Calculated properties

| formula | symmetry | theory | lattice constant a [Å] |
|---|---|---|---|
| Ni2As | Fm-3m, cubic | r2SCAN | 5.420 |